Computed values

TaFe4Pt (space group F-43m)
functional: r2SCAN
intraband plasma frequency: 2.99 eV
square root of the mean-square Fermi velocity: 3.92 ×10⁵ m/s
figure of merit ρ0λ: 23.1 ×10⁻¹⁶ Ω m²
spin polarization P of the electric current: 57 %

HfTi4Al (space group Cmmm)
functional: r2SCAN
intraband plasma frequency: 2.61 eV
square root of the mean-square Fermi velocity: 1.98 ×10⁵ m/s
figure of merit ρ0λ: 15.5 ×10⁻¹⁶ Ω m²
ωp,min: 2.44 eV
plasma frequency along the direction where it is highest: 2.82 eV
resistivity × MFP along the best axis: 14.8 ×10⁻¹⁶ Ω m²

BaIr6In12 (space group R-3m)
functional: r2SCAN
intraband plasma frequency: 3.25 eV
square root of the mean-square Fermi velocity: 5.22 ×10⁵ m/s
figure of merit ρ0λ: 26.0 ×10⁻¹⁶ Ω m²
ωp,min: 3.02 eV
plasma frequency along the direction where it is highest: 3.36 eV
resistivity × MFP along the best axis: 24.7 ×10⁻¹⁶ Ω m²

Ce2Co12P7 (space group P-6)
functional: r2SCAN
intraband plasma frequency: 0.88 eV
square root of the mean-square Fermi velocity: 0.90 ×10⁵ m/s
figure of merit ρ0λ: 69.6 ×10⁻¹⁶ Ω m²
ωp,min: 0.77 eV
plasma frequency along the direction where it is highest: 1.06 eV
resistivity × MFP along the best axis: 49.0 ×10⁻¹⁶ Ω m²

YbMgAu (space group Pnma)
functional: r2SCAN
intraband plasma frequency: 3.53 eV
square root of the mean-square Fermi velocity: 3.88 ×10⁵ m/s
figure of merit ρ0λ: 16.5 ×10⁻¹⁶ Ω m²
ωp,min: 2.95 eV
plasma frequency along the direction where it is highest: 4.08 eV
resistivity × MFP along the best axis: 12.4 ×10⁻¹⁶ Ω m²

Nb3Se4 (space group C2/m)
functional: r2SCAN
intraband plasma frequency: 1.13 eV
square root of the mean-square Fermi velocity: 2.09 ×10⁵ m/s
figure of merit ρ0λ: 92.0 ×10⁻¹⁶ Ω m²
ωp,min: 0.60 eV
plasma frequency along the direction where it is highest: 1.51 eV
resistivity × MFP along the best axis: 55.7 ×10⁻¹⁶ Ω m²

Ti3NiPd3As4 (space group Pm)
functional: r2SCAN
intraband plasma frequency: 1.08 eV
square root of the mean-square Fermi velocity: 2.12 ×10⁵ m/s
figure of merit ρ0λ: 93.9 ×10⁻¹⁶ Ω m²
ωp,min: 0.89 eV
plasma frequency along the direction where it is highest: 1.24 eV
resistivity × MFP along the best axis: 77.0 ×10⁻¹⁶ Ω m²

Pd3AuP8 (space group R-3)
functional: r2SCAN
intraband plasma frequency: 2.75 eV
square root of the mean-square Fermi velocity: 3.24 ×10⁵ m/s
figure of merit ρ0λ: 23.3 ×10⁻¹⁶ Ω m²
ωp,min: 2.65 eV
plasma frequency along the direction where it is highest: 2.95 eV
resistivity × MFP along the best axis: 20.3 ×10⁻¹⁶ Ω m²

Zr3Ge (space group P42/n)
functional: r2SCAN
intraband plasma frequency: 1.50 eV
square root of the mean-square Fermi velocity: 1.34 ×10⁵ m/s
figure of merit ρ0λ: 32.2 ×10⁻¹⁶ Ω m²
ωp,min: 1.35 eV
plasma frequency along the direction where it is highest: 1.76 eV
resistivity × MFP along the best axis: 24.0 ×10⁻¹⁶ Ω m²

CuGa (space group P6/mmm)
functional: r2SCAN
intraband plasma frequency: 6.73 eV
square root of the mean-square Fermi velocity: 9.16 ×10⁵ m/s
figure of merit ρ0λ: 10.4 ×10⁻¹⁶ Ω m²
ωp,min: 6.32 eV
plasma frequency along the direction where it is highest: 7.48 eV
resistivity × MFP along the best axis: 9.07 ×10⁻¹⁶ Ω m²

La2YIr (space group Pnma)
functional: r2SCAN
intraband plasma frequency: 1.99 eV
square root of the mean-square Fermi velocity: 2.31 ×10⁵ m/s
figure of merit ρ0λ: 31.1 ×10⁻¹⁶ Ω m²
ωp,min: 1.87 eV
plasma frequency along the direction where it is highest: 2.06 eV
resistivity × MFP along the best axis: 28.7 ×10⁻¹⁶ Ω m²

Y2ZrIr4Ge3 (space group P-4m2)
functional: r2SCAN
intraband plasma frequency: 3.00 eV
square root of the mean-square Fermi velocity: 3.97 ×10⁵ m/s
figure of merit ρ0λ: 22.7 ×10⁻¹⁶ Ω m²
ωp,min: 2.35 eV
plasma frequency along the direction where it is highest: 3.27 eV
resistivity × MFP along the best axis: 19.1 ×10⁻¹⁶ Ω m²

La2Ag2Al3 (space group Cmcm)
functional: r2SCAN
intraband plasma frequency: 2.39 eV
square root of the mean-square Fermi velocity: 2.75 ×10⁵ m/s
figure of merit ρ0λ: 25.8 ×10⁻¹⁶ Ω m²
ωp,min: 1.94 eV
plasma frequency along the direction where it is highest: 2.74 eV
resistivity × MFP along the best axis: 21.6 ×10⁻¹⁶ Ω m²

Y2Pd3Al5 (space group Cmc21)
functional: r2SCAN
intraband plasma frequency: 3.57 eV
square root of the mean-square Fermi velocity: 4.77 ×10⁵ m/s
figure of merit ρ0λ: 19.6 ×10⁻¹⁶ Ω m²
ωp,min: 1.69 eV
plasma frequency along the direction where it is highest: 5.15 eV
resistivity × MFP along the best axis: 9.75 ×10⁻¹⁶ Ω m²

Zr4CoN2 (space group Cmcm)
functional: r2SCAN
intraband plasma frequency: 2.50 eV
square root of the mean-square Fermi velocity: 2.92 ×10⁵ m/s
figure of merit ρ0λ: 25.2 ×10⁻¹⁶ Ω m²
ωp,min: 1.39 eV
plasma frequency along the direction where it is highest: 3.28 eV
resistivity × MFP along the best axis: 15.9 ×10⁻¹⁶ Ω m²

Ti4Cu3Au (space group P4mm)
functional: r2SCAN
intraband plasma frequency: 3.51 eV
square root of the mean-square Fermi velocity: 3.52 ×10⁵ m/s
figure of merit ρ0λ: 15.3 ×10⁻¹⁶ Ω m²
ωp,min: 2.93 eV
plasma frequency along the direction where it is highest: 3.76 eV
resistivity × MFP along the best axis: 13.5 ×10⁻¹⁶ Ω m²

La4AuTe2Se (space group P2/m)
functional: r2SCAN+rVV10
intraband plasma frequency: 2.48 eV
square root of the mean-square Fermi velocity: 2.92 ×10⁵ m/s
figure of merit ρ0λ: 26.3 ×10⁻¹⁶ Ω m²
ωp,min: 1.89 eV
plasma frequency along the direction where it is highest: 3.04 eV
resistivity × MFP along the best axis: 17.5 ×10⁻¹⁶ Ω m²

In12Bi3Sb (space group P4/mmm)
functional: r2SCAN+rVV10
intraband plasma frequency: 7.16 eV
square root of the mean-square Fermi velocity: 10.6 ×10⁵ m/s
figure of merit ρ0λ: 11.0 ×10⁻¹⁶ Ω m²
ωp,min: 6.37 eV
plasma frequency along the direction where it is highest: 7.53 eV
resistivity × MFP along the best axis: 10.1 ×10⁻¹⁶ Ω m²

HfTiW (space group Imma)
functional: r2SCAN
intraband plasma frequency: 3.30 eV
square root of the mean-square Fermi velocity: 2.22 ×10⁵ m/s
figure of merit ρ0λ: 10.9 ×10⁻¹⁶ Ω m²
ωp,min: 2.96 eV
plasma frequency along the direction where it is highest: 3.86 eV
resistivity × MFP along the best axis: 8.21 ×10⁻¹⁶ Ω m²

CsC8 (space group P6/mmm)
functional: r2SCAN
intraband plasma frequency: 3.91 eV
square root of the mean-square Fermi velocity: 6.15 ×10⁵ m/s
figure of merit ρ0λ: 22.1 ×10⁻¹⁶ Ω m²
ωp,min: 0.95 eV
plasma frequency along the direction where it is highest: 4.74 eV
resistivity × MFP along the best axis: 15.4 ×10⁻¹⁶ Ω m²
experiment: CsC8 (phase not stated): plasma energy = 2 eV (single crystal, along c, approximate, effective Drude value, E parallel to c, polarized optical reflectance)

NiRh5In6 (space group P2/m)
functional: r2SCAN
intraband plasma frequency: 5.00 eV
square root of the mean-square Fermi velocity: 6.80 ×10⁵ m/s
figure of merit ρ0λ: 14.8 ×10⁻¹⁶ Ω m²
ωp,min: 4.26 eV
plasma frequency along the direction where it is highest: 6.08 eV
resistivity × MFP along the best axis: 10.0 ×10⁻¹⁶ Ω m²

RhAuSb4 (space group P21/c)
functional: r2SCAN
intraband plasma frequency: 2.23 eV
square root of the mean-square Fermi velocity: 4.53 ×10⁵ m/s
figure of merit ρ0λ: 49.1 ×10⁻¹⁶ Ω m²
ωp,min: 2.03 eV
plasma frequency along the direction where it is highest: 2.32 eV
resistivity × MFP along the best axis: 45.2 ×10⁻¹⁶ Ω m²

Nb14WIn (space group P4/mmm)
functional: r2SCAN
intraband plasma frequency: 4.85 eV
square root of the mean-square Fermi velocity: 3.73 ×10⁵ m/s
figure of merit ρ0λ: 8.68 ×10⁻¹⁶ Ω m²
ωp,min: 4.80 eV
plasma frequency along the direction where it is highest: 4.95 eV
resistivity × MFP along the best axis: 8.20 ×10⁻¹⁶ Ω m²

Sc3GaB4 (space group Pmmm)
functional: r2SCAN
intraband plasma frequency: 4.02 eV
square root of the mean-square Fermi velocity: 5.25 ×10⁵ m/s
figure of merit ρ0λ: 17.1 ×10⁻¹⁶ Ω m²
ωp,min: 3.36 eV
plasma frequency along the direction where it is highest: 4.93 eV
resistivity × MFP along the best axis: 11.2 ×10⁻¹⁶ Ω m²

LaIr4Sn6 (space group I-42m)
functional: r2SCAN
intraband plasma frequency: 2.82 eV
square root of the mean-square Fermi velocity: 4.61 ×10⁵ m/s
figure of merit ρ0λ: 32.7 ×10⁻¹⁶ Ω m²
ωp,min: 1.31 eV
plasma frequency along the direction where it is highest: 3.33 eV
resistivity × MFP along the best axis: 24.1 ×10⁻¹⁶ Ω m²

NiTi3S6 (space group R-3)
functional: r2SCAN
intraband plasma frequency: 2.03 eV
square root of the mean-square Fermi velocity: 2.51 ×10⁵ m/s
figure of merit ρ0λ: 31.9 ×10⁻¹⁶ Ω m²
ωp,min: 1.65 eV
plasma frequency along the direction where it is highest: 2.20 eV
resistivity × MFP along the best axis: 28.0 ×10⁻¹⁶ Ω m²

CaAu3Si2 (space group C2/m)
functional: r2SCAN
intraband plasma frequency: 4.25 eV
square root of the mean-square Fermi velocity: 6.23 ×10⁵ m/s
figure of merit ρ0λ: 18.3 ×10⁻¹⁶ Ω m²
ωp,min: 3.00 eV
plasma frequency along the direction where it is highest: 5.32 eV
resistivity × MFP along the best axis: 12.8 ×10⁻¹⁶ Ω m²

Li4V2(HPO4)3(PO4) (space group P1)
functional: r2SCAN+U
intraband plasma frequency: 0.27 eV
square root of the mean-square Fermi velocity: 0.29 ×10⁵ m/s
figure of merit ρ0λ: 218 ×10⁻¹⁶ Ω m²
ωp,min: 0.17 eV
plasma frequency along the direction where it is highest: 0.37 eV
resistivity × MFP along the best axis: 132 ×10⁻¹⁶ Ω m²

Y3PtAu2In3 (space group P-62m)
functional: r2SCAN
intraband plasma frequency: 3.80 eV
square root of the mean-square Fermi velocity: 5.41 ×10⁵ m/s
figure of merit ρ0λ: 19.2 ×10⁻¹⁶ Ω m²
ωp,min: 2.65 eV
plasma frequency along the direction where it is highest: 5.42 eV
resistivity × MFP along the best axis: 9.36 ×10⁻¹⁶ Ω m²

In5Bi6 (space group Immm)
functional: r2SCAN+rVV10
intraband plasma frequency: 5.11 eV
square root of the mean-square Fermi velocity: 8.30 ×10⁵ m/s
figure of merit ρ0λ: 16.5 ×10⁻¹⁶ Ω m²
ωp,min: 4.73 eV
plasma frequency along the direction where it is highest: 5.65 eV
resistivity × MFP along the best axis: 13.9 ×10⁻¹⁶ Ω m²

ZrCu3Zn (space group P21/m)
functional: r2SCAN
intraband plasma frequency: 3.80 eV
square root of the mean-square Fermi velocity: 4.21 ×10⁵ m/s
figure of merit ρ0λ: 15.5 ×10⁻¹⁶ Ω m²
ωp,min: 2.84 eV
plasma frequency along the direction where it is highest: 4.55 eV
resistivity × MFP along the best axis: 11.3 ×10⁻¹⁶ Ω m²

EuNi2 (space group Fd-3m)
functional: r2SCAN
intraband plasma frequency: 3.08 eV
square root of the mean-square Fermi velocity: 2.18 ×10⁵ m/s
figure of merit ρ0λ: 12.4 ×10⁻¹⁶ Ω m²
spin polarization P of the electric current: 12 %